When the reaction SiF2N(CH3)2* → N(CH3)2* + SiF2* on Si-terminated NbSi2(10-12) is calculated with r2SCAN+rVV10//rev-vdW-DF2 (remark: the same calculation in rev-vdW-DF2 missed its lab check), the activation barrier from the adsorbed reactant is 1.08 eV. When CH₃C(CH)NCHC* → CH₃C(CH)N* + CHC* on Si-terminated CoSi₂(111) is calculated with optB88-vdW//rev-vdW-DF2 (remark: the same calculation in rev-vdW-DF2 missed its lab check), the activation barrier from the adsorbed reactant is 1.35 eV. When the reaction Mo(HN(CH3)2)(N(CH3)2)(NH2)* → Mo(N(CH3)2)(NH2)* + HN(CH3)2* on Mo/N-terminated β-Mo2N(001) is calculated with r2SCAN+rVV10//rev-vdW-DF2 (remark: the same calculation in rev-vdW-DF2 missed its lab check; only an estimate, as no saddle converged), the activation barrier from the adsorbed reactant is 0.85 eV. We ran RPBE//rev-vdW-DF2 on the reaction MoHCp2* → MoCp2* + H* on Mo(110) and found that its activation barrier from the adsorbed reactant is 0.12 eV. When the loss of one F atom from adsorbed AlHF to the Al/Ni-terminated NiAl(110) surface, leaving AlH* and F* is calculated with optB88-vdW//rev-vdW-DF2 (remark: the same calculation in rev-vdW-DF2 missed its lab check; the top lies below the separated reactants or products), the activation barrier from the adsorbed reactant is 0.68 eV. We ran rev-vdW-DF2 on CH₃C(C)CHC(CH₃)CO(ads) → CH₃C(C)CHCCH₃(ads) + CO(ads) on Ru(0001) (remark: this method missed its lab check) and found that its activation barrier from the adsorbed reactant is 1.04 eV. We ran optB88-vdW//rev-vdW-DF2 on SiH₂CH₃(ads) → CH₃(ads) + SiH₂(ads) on W(110) (remark: the same calculation in rev-vdW-DF2 missed its lab check) and found that its activation barrier from the adsorbed reactant is 1.05 eV. When the decomposition of adsorbed CH₂C(CH)CH to adsorbed CHC(CH)CH and adsorbed H on the silicon-terminated (101̄1) face of hexagonal MoSi₂ is calculated with optB88-vdW//rev-vdW-DF2 (remark: the same calculation in rev-vdW-DF2 missed its lab check; a much lower path may exist), the activation barrier from the adsorbed reactant is 1.09 eV. We ran RPBE//rev-vdW-DF2 on the ligand dissociation step on Ir(211) (SiHOC(CF₃)(CHC(CF₃)(O))* → hfac* + SiH*) (hfac: hexafluoroacetylacetonate) and found that its activation barrier from the adsorbed reactant is 0.47 eV. We ran RPBE//rev-vdW-DF2 on the loss of one H atom from adsorbed CH₃CH(CH₃)NCH₂ to the Al/Co-terminated CoAl(110) surface, leaving CH₃CH(CH₃)NCH* and H* and found that its activation barrier from the adsorbed reactant is 0.05 eV and its energy of the transition state relative to the gas-phase reactant is -0.76 eV. When SiH₂F₂(a) → SiHF₂(a) + H(a) on the Si-terminated (111) face of TiSi₂, Strukturbericht C54 is calculated with RPBE//rev-vdW-DF2 (remark: the path may rise further; only an estimate, as no saddle converged; the reactant is unbound in this method, so this means little), the activation barrier from the adsorbed reactant is 0.05 eV. When the dissociation of adsorbed AlH(CH₃)₂ into adsorbed AlH(CH₃) and CH₃ on Al-terminated θ-CuAl₂(001) with 6.8 preadsorbed CH₃ per nm² (slab cell with a surface area of 1.46 nm²) is calculated with rev-vdW-DF2 (remark: this method missed its lab check on clean surfaces' barriers; the surface itself rearranges; the layer rearranges into a higher form than its reference, and a lower one may exist; the saddle has no imaginary mode on a rigid slab), the activation barrier from the adsorbed reactant is 0.55 eV and the reverse activation barrier from the separately adsorbed products is 0.36 eV. When Al(C₂H₅)(CH₃O)* → Al(C₂H₅)* + CH₃O* on Al-terminated Al₃Ta(110) is calculated with rev-vdW-DF2 (remark: this method missed its lab check; the saddle has no imaginary mode on a rigid slab; the top lies below the separated reactants or products), the activation barrier from the adsorbed reactant is 0.58 eV. We ran optB88-vdW//rev-vdW-DF2 on the reaction C2* → 2 C* on Al/Rh-terminated RhAl(110) (remark: the same calculation in rev-vdW-DF2 missed its lab check; only an estimate, as no saddle converged) and found that its activation barrier from the adsorbed reactant is 2.84 eV. We ran rev-vdW-DF2 on the loss of one F atom from adsorbed PF₂ to the Al/Ir-terminated IrAl(110) surface, leaving PF* and F* (remark: this method missed its lab check; the saddle has no imaginary mode on a rigid slab; an earlier saddle may be higher) and found that its activation barrier from the adsorbed reactant is 0.30 eV. When the reaction H2* → 2 H* on Al-terminated RuAl(100) precovered with 7.4 Al per nm² (slab cell with a surface area of 1.07 nm²) is calculated with r2SCAN+rVV10//rev-vdW-DF2 (remark: the same calculation in rev-vdW-DF2 missed its lab check on clean surfaces' barriers; a stray imaginary mode, so a lower structure may lie near), the activation barrier from the adsorbed reactant is 0.79 eV.